Computed values

According to r2SCAN+D4, ordered ZnSe0.5S0.5 (P-4m2, no. 115) has a magnetization M of 0.00 μ_B/atom.
At the DFT (r2SCAN) level, SrPd6Ga4 (P-6m2, no. 187) shows a magnetization M of 0.00 μ_B/atom.
At the r2SCAN+rVV10 level, Y2PtZn16 (R3m, no. 160) shows a magnetization M of 0.00 μ_B/atom.
According to DFT (r2SCAN), AlRu2O6 (P321) (remark: the magnetic order is undecided) has a magnetization M of 0.00 μ_B/atom.
At the DFT (r2SCAN) level, Co5Ru11 (P4/mmm, no. 123) (remark: the magnetic order is undecided) shows a magnetization M of 0.10 μ_B/atom.
According to DFT (r2SCAN), Sr23MgNb4O32 (Cm, no. 8) has a magnetization M of 0.00 μ_B/atom.
At the r2SCAN+rVV10 level, Mg3In2Cl8 (C2/m) shows a magnetization M of 0.00 μ_B/atom.
According to HSEsol, Li24FeNb7O32 (R3m) (remark: the magnetic order is undecided) has a magnetization M of 0.05 μ_B/atom.
According to r2SCANh, In26IrN27 (F-43m, no. 216) has a magnetization M of 0.00 μ_B/atom.
According to DFT (r2SCAN), K2SiTe5 (I4/mcm, no. 140) has a magnetization M of 0.00 μ_B/atom.
According to DFT (r2SCAN), Y5HfRh6 (Immm, no. 71) has a magnetization M of 0.00 μ_B/atom.
According to HSE06+D3, Cu2HgSnTe2Se2 (C2, no. 5) has a magnetization M of 0.00 μ_B/atom.
At the DFT (r2SCAN) level, MgNb18Ga11 (C2, no. 5) shows a magnetization M of 0.00 μ_B/atom.
At the DFT (r2SCAN) level, YFe2Ge2 (I4/mmm, no. 139) shows a magnetization M of 1.06 μ_B/atom.
At the hybrid DFT (HSE06) level, BaTa4O6 (P4/mmm) shows a magnetization M of 0.00 μ_B/atom.
At the r2SCAN+rVV10 level, MgCd4Te5 (I-4) shows a magnetization M of 0.00 μ_B/atom.
According to DFT (r2SCAN), U5O4S5 (I4/mmm) (remark: the magnetic order is undecided) has a magnetization M of 0.84 μ_B/atom.
At the DFT (r2SCAN) level, Cd2Sn3O8 (C2/m, no. 12) shows a magnetization M of 0.00 μ_B/atom.
At the DFT (r2SCAN) level, SrSiF6 (R-3m, no. 166) shows a magnetization M of 0.00 μ_B/atom.
According to r2SCAN+rVV10, Nb2MoO6 (P2_1/c, no. 14) has a magnetization M of 0.00 μ_B/atom.
According to DFT (r2SCAN), Ca2Zn2P3 (C2/m, no. 12) has a magnetization M of 0.00 μ_B/atom.
At the DFT (r2SCAN) level, fergusonite TmNbO4 (remark: 4f moments left out) shows a magnetization M of 0.00 μ_B/atom.
According to DFT (r2SCAN), BiV3O9 (C2221) has a magnetization M of 0.00 μ_B/atom.
According to DFT (r2SCAN), cubic perovskite BaBiO3 has a magnetization M of 0.00 μ_B/atom.